Computed values

Sr4MnPdO8 [Cmmm]
functional: r2SCAN+U
nearest-neighbour Mn–O distance: 1.89 Å
nearest-neighbour Pd–O distance: 1.98 Å
nearest-neighbour Sr–O distance: 2.44 Å

CuRhSrSb2 [P4/nmm, #129]
functional: r2SCAN meta-GGA
nearest-neighbour Cu–Sb distance: 2.58 Å
nearest-neighbour Rh–Sb distance: 2.65 Å
nearest-neighbour Sr–Rh distance: 3.43 Å

AuAg5F6 [C2/m, #12]
functional: r2SCAN meta-GGA
nearest-neighbour Au–F distance: 2.00 Å
nearest-neighbour Ag–F distance: 2.28 Å

Zn3Ag2Ba [C2/m, #12]
functional: r2SCAN meta-GGA
Zn–Zn nearest-neighbor distance: 2.49 Å
nearest-neighbour Ag–Zn distance: 2.62 Å
nearest-neighbour Ba–Zn distance: 3.30 Å

SrMoF5 [C2/c]
functional: r2SCAN+U
nearest-neighbour Mo–F distance: 2.03 Å
nearest-neighbour Sr–F distance: 2.46 Å

LaCu2P2 [I4/mmm]
functional: r2SCAN meta-GGA
nearest-neighbour Cu–P distance: 2.35 Å
nearest-neighbour La–P distance: 3.13 Å

IrSc2Ge [P2_1/m, #11]
functional: r2SCAN meta-GGA
nearest-neighbour Ir–Ge distance: 2.71 Å
nearest-neighbour Sc–Ir distance: 2.75 Å

K3Bi3PuS8 [R-3m]
functional: r2SCAN+rVV10
nearest-neighbour Pu–S distance: 2.71 Å
nearest-neighbour Bi–S distance: 2.83 Å
nearest-neighbour K–S distance: 3.17 Å